DFT results

We ran revPBE on a neutral lead vacancy (V_Pb) in PbSiGe2 (No. 160) (28-atom cell) and found that its average DOS within approximately ±0.4 eV of the Fermi level is 0.261 states/eV per atom.
When Co2PBr (P-6m2) is calculated with PW91 (remark: doubtful), the average DOS within approximately ±0.4 eV of the Fermi level is 0.672 states/eV per atom.
When Mo3IrCuAl3 (No. 156) is calculated with DFT (LDA), the average DOS within approximately ±0.4 eV of the Fermi level is 0.624 states/eV per atom.
We ran DFT (LDA) on rock salt YP (No. 225) and found that its average DOS within approximately ±0.4 eV of the Fermi level is 0.128 states/eV per atom.
When P substituting for B in ThB2C (R-3m) (1 in 12) is calculated with DFT-r2SCAN, the average DOS within approximately ±0.4 eV of the Fermi level is 0.308 states/eV per atom.
We ran DFT-PBEsol on a neutral O interstitial in TiHfCN (R3m) (28-atom cell) and found that its average DOS within approximately ±0.4 eV of the Fermi level is 0.238 states/eV per atom.
We ran revPBE on Mg substituting for Ga (next to 1 As and 3 Sb) in Ga3AsSb2 (P3m1) (1 in 12) and found that its average DOS within approximately ±0.4 eV of the Fermi level is 0.136 states/eV per atom.
We ran DFT-PBE on Se substituting for Sb in In2PSb (R3m) (1 in 7) (remark: doubtful) and found that its average DOS within approximately ±0.4 eV of the Fermi level is 0.115 states/eV per atom.
We ran DFT-PBE on an arsenic atom occupying a tellurium lattice site (As_Te) (site 1 of 3) in a sheet of Hf2ZrSe3Te3 (11.1% As) and found that its average DOS within approximately ±0.4 eV of the Fermi level is 0.189 states/eV per atom.
When B substituting for Ge (next to 1 Ge and 3 Sn) in SnGe3 (R3m) (1 in 21) is calculated with DFT-PBEsol, the average DOS within approximately ±0.4 eV of the Fermi level is 0.125 states/eV per atom.
We ran r2SCAN+rVV10 on NbMoS2Se2 (No. 187) and found that its average DOS within approximately ±0.4 eV of the Fermi level is 0.467 states/eV per atom.
When Ti2TaNbC4 (No. 8) is calculated with LAK, the average DOS within approximately ±0.4 eV of the Fermi level is 0.271 states/eV per atom.